First-principles data

We ran r²SCAN on ScWFe$_4$ (F$\bar{4}$3m) and found that its permittivity at 633 nm (ε1) is -0.30 and its permittivity at 633 nm (ε2) is 36.